- reaction Ru(dmbd)(CO)3* + O* → Ru(dmbd)(CO)2* + CO2* on Ru(10-15) precovered with 5.9 O per nm², 1.69 nm² cell, dmbd: 2,3-dimethylbutadiene: rev-vdW-DF2 (remark: the layer rearranges into a higher form than its reference, and a lower one may exist; the search may have missed a lower arrangement of the layer) Ru-C distance in the transition state (breaking bond) 2.15 Å, C-O distance in the transition state (forming bond) 1.73 Å, magnitude of the transition state's imaginary frequency (rigid slab) 389 cm-1, net Bader charge on the adsorbate in the transition state -1.38 e, zero-point correction to the forward barrier -0.01 eV